Mg2Al3Si5 in No. 6 / r²SCAN / width of the photon-energy interval showing hyperbolic behaviour: 0.27 eV / CIELAB chroma: 9 / lightness L*: 77 / CIELAB a*: -3 / CIELAB b*: -8 / lowest plasma energy Ep over electric-field directions: 2.22 eV